Within Tersoff (force field), tetragonal Ge3Si5 (space group P-4m2) (ε_biax = +3.6% in the (110) plane) is found to have an energy relative to the unstrained cell of 23.85 meV/atom and a mean in-plane stress, positive in tension of 4.869 GPa.
tetragonal In6Ir (space group P4/mmm) (ε_biax = -2% in the (001) plane) was studied in r2SCAN+D3(BJ) (remark: doubtful), where its energy relative to the unstrained cell equals 4.350 meV/atom.
Within r2SCAN, rhombohedral SnSi3 (space group R-3m) (ε_biax = +1.5% in the (0001) plane) is found to have an energy relative to the unstrained cell of 5.741 meV/atom and a mean in-plane stress, positive in tension of 2.529 GPa.
tetragonal Ga3InP2Sb2 (space group P-4m2) (ε_biax = -3% in the (001) plane) was studied in PBEsol, where its energy relative to the unstrained cell equals 14.67 meV/atom and its mean in-plane stress, positive in tension equals -3.201 GPa.
rhombohedral AlZnScO4 (space group R3m) (ε_[0001] = -2.4%, uniaxial) was studied in PET-OMat-S (machine-learned potential), where its energy relative to the unstrained cell equals 4.227 meV/atom and its uniaxial stress, positive in tension equals -4.962 GPa.
Within EAM (force field), rhombohedral CuCo3Ta2 (space group R-3m) (applied [0001]–[1-100] shear of +6.75%) is found to have an energy relative to the unstrained cell of 12.09 meV/atom and a shear stress of 4.400 GPa.
RbLi2BiBr3Cl3 (space group P1) (+1% biaxial strain in the (100) plane) was studied in PBEsol, where its energy relative to the unstrained cell equals 0.455 meV/atom and its mean in-plane stress, positive in tension equals 0.229 GPa.
Within GFN1-xTB (tight binding), tetragonal AlGaP2 (space group P-4m2) (applied [100]–[001] shear of +6.75%) is found to have an energy relative to the unstrained cell of 15.23 meV/atom and a shear stress of 3.340 GPa.
orthorhombic ZnMg2O3 (space group Immm) (ε_[001] = -0.8%, uniaxial) was studied in r2SCAN, where its energy relative to the unstrained cell equals 0.601 meV/atom and its uniaxial stress, positive in tension equals -2.426 GPa.
Within r2SCAN, 2H-NiBaO3 (ε_[0001] = -1%, uniaxial) is found to have an energy relative to the unstrained cell of 1.109 meV/atom and a uniaxial stress, positive in tension of -2.702 GPa.
trigonal TeP2O6F2 (space group P-3) (ε_biax = -1% in the (0001) plane) was studied in r2SCAN+D3(BJ), where its energy relative to the unstrained cell equals 0.448 meV/atom and its mean in-plane stress, positive in tension equals -0.513 GPa.
orthorhombic Cd4PbSe5 (space group Imm2) (applied [100]–[010] shear of +1.8%) was studied in PET-MAD-S 1.6 (machine-learned potential), where its energy relative to the unstrained cell equals 0.183 meV/atom and its shear stress equals 0.100 GPa.